DFT results

TASK run on Nb4AlC3 [P63/mmc], Co substituting for Al, 25% Co finished: D(E) averaged from about 0.4 eV below to about 0.4 eV above E_F = 0.353 states/eV per atom, spin polarization around the Fermi energy = -5.64 %, net spin magnetization integrated over the cell = 1.448 μB, largest atomic spin magnetic moment = 1.735 μB
HSE06 hybrid DFT run on orthorhombic Pd₄Ni₂Pt₃ [Fmm2, orthorhombic] (remark: doubtful) finished: formation energy referenced to the I4/mmm phases of Pd₄Ni₅ and Pd₄Pt₅ = -116.2 meV/atom
r2SCAN meta-GGA run on trigonal Y₃C₂ [P-3m1, trigonal], (11-20) slab, 3.6 Å thick film finished: D(E) averaged from about 0.2 eV below to about 0.2 eV above E_F = 0.403 states/eV per atom
MS-B86bl run on CdGaAsS [R3m], (11-20) surface, 4.0 Å film (remark: doubtful: it includes the strain energy of another functional's geometry) finished: surface energy = 0.3 J m⁻²
r²SCAN+SOC run on rhombohedral In₅Te₂SeS₂ [R-3m, rhombohedral], (11-20) slab, 8.3 Å thick film finished: D(E) averaged from about 0.2 eV below to about 0.2 eV above E_F = 0.338 states/eV per atom
PBEsol+U run on monoclinic Ca₅ZnO₆ [C2/m, monoclinic] finished: hole effective mass (harmonic mean over directions) = 0.919 m₀
r2SCAN meta-GGA run on trigonal Ge₃SeTe₂ [P3m1, trigonal], (11-20) slab, 4.1 Å thick film finished: ionisation energy = 5.1 eV
DFT (PBEsol) run on orthorhombic TiFeSi [Pnma, orthorhombic], (010) slab, 3.9 Å thick film finished: D(E) averaged from about 0.2 eV below to about 0.2 eV above E_F = 0.894 states/eV per atom
r²SCAN+SOC run on orthorhombic WMo₂Ge₆ [Immm, orthorhombic], (010) slab, 8.2 Å thick film finished: vacuum work function = 4.5 eV
MACE-MPA-0 (machine-learned potential) run on tetragonal TbRh₂Ge₂ [I4/mmm, tetragonal] finished: formation energy from the elements = -0.9 eV atom⁻¹
mBEEF run on Hf2TeSe [Pc] finished: calculated electronic band gap = 0.0 eV
r2SCAN meta-GGA run on rhombohedral MgCo₄Ga₃ [R-3m, rhombohedral] finished: formation energy from the elements = -0.1 eV atom⁻¹
r²SCAN+rVV10 run on rhombohedral Cs₃PS₃ [R3m, rhombohedral], point defect P_S⁰, pure-element reservoirs, 28-atom supercell finished: ΔE_f = 2.4 eV
r2SCAN meta-GGA run on rhombohedral ScInO [R-3m, rhombohedral], (10-11) slab, 5.9 Å thick film finished: vacuum work function = 3.6 eV
r²SCAN+D3(BJ) run on hexagonal ZrI₃ [P6₃/mcm, hexagonal] finished: calculated width of the largest electronic gap close to E_F = 0.524 eV, calculated gap between the highest occupied and lowest unoccupied levels = 0.000 eV
r²SCAN+rVV10 run on monoclinic TaSe₃ [P2₁/m, monoclinic], point defect Fe_Ta (site 2 of 2), 1 out of 8 finished: substitution energy = 3.2 eV
r2SCAN meta-GGA run on PdGeBi [C2/m] finished: a-axis lattice constant = 8.785 Å, unit-cell edge length b = 4.003 Å, cell length c = 7.699 Å, ρ = 9.595 g cm⁻³, average nearest-neighbour interatomic distance = 2.625 Å, ∠(a, c) of the conventional cell = 97.20 °
HSE12s run on triclinic In₂AlGaSe₄ [P1, triclinic] finished: calculated electronic band gap = 0.6 eV
DFT (PBEsol) run on trigonal Sr₂Ni₄GeSi [P-3m1, trigonal], (10-10) slab, 3.5 Å thick film finished: vacuum work function = 3.7 eV
r2SCAN meta-GGA run on monoclinic NbCuTe₂ [P2₁/m, monoclinic] finished: a-axis lattice constant = 6.784 Å, unit-cell edge length b = 3.855 Å, cell length c = 7.313 Å, ρ = 7.533 g cm⁻³, average nearest-neighbour interatomic distance = 2.626 Å, ∠(a, c) of the conventional cell = 108.4 °
r2SCAN meta-GGA run on Mn6WCr [Amm2] (remark: doubtful) finished: D(E) averaged from about 0.4 eV below to about 0.4 eV above E_F = 0.830 states/eV per atom, spin polarization around the Fermi energy = 31.15 %, largest atomic spin magnetic moment = 3.705 μB
HSE06 hybrid DFT run on rhombohedral LaAgAl₄Ge₂ [R-3m, rhombohedral], (10-10) slab, 6.1 Å thick film (remark: doubtful) finished: D(E) averaged from about 0.2 eV below to about 0.2 eV above E_F = 0.237 states/eV per atom
DFT (PBEsol) run on K2CuCoH6 [P-3m1], (11-20) surface, 8.3 Å film finished: E_vac − E_CBM = 2.5 eV
PET-OMAD-S (machine-learned potential) run on tetragonal NbWMo₂ [P4/mmm, tetragonal], point defect Va_W⁰, pure-element reservoirs, 32-atom supercell finished: ΔE_f = 4.1 eV